| compound | case | method | remark | BE(Mo 3d5/2) relative to the Fermi edge with single-line experimental calibration [eV] | Mo 3d5/2 binding energy shift relative to the substrate peak [eV] | Mo 3d5/2 XPS shift due to initial-state effects, measured from the substrate's own peak [eV] | Mo 3d5/2 final-state shift vs. the substrate line [eV] |
|---|---|---|---|---|---|---|---|
| clean (110) surface of molybdenum | surface Mo atom (bonded to 10 Mo, and to Hf of the adsorbate; 0.1 Å below the adsorbate-free surface's top heavy atom) beside intact adsorbed Hf(OMe)4, adsorbed at an areal density of 0.89/nm² | r2SCAN ΔSCF on r2SCAN+rVV10 geometries | its lab check passed, but had no case like this | 227.39 | -0.50 | -0.48 | -0.02 |